Calculated properties

When Ir4SbAs3S4 [R3] is calculated with rSCAN (remark: doubtful: it includes the strain energy of another functional's geometry), the ΔH_mix relative to IrSbS (P213) and IrAsS (P213) is 26.20 meV/atom.